DFT results

HSE06+D3 run on AgMg2AlS4 [I-42m] finished: volume = 21.2 Å³ per atom
HSE06 run on ordered SrHf₀.₂₅Ti₀.₇₅O₃ [Cmmm] finished: computed band gap = 3.42 eV